{"compound": "aqueous [Mn(C6H5O7)(H2O)4]⁻", "system": "octahedral, sextet, ligand bound by 2 carboxyl O, protonated at alcohol O; ligand, in any protonation state: citrate", "method": "B3LYP-D4/C-PCM with 12 explicit outer waters", "average Mn–O bond distance for coordinated carboxy groups [Å]": 2.228, "mean bond length ⟨Mn–Ow⟩ [Å]": 2.224, "total number of HBs donated to the outer solvating waters": 6, "number of H-bonds accepted from outer-shell waters": 10}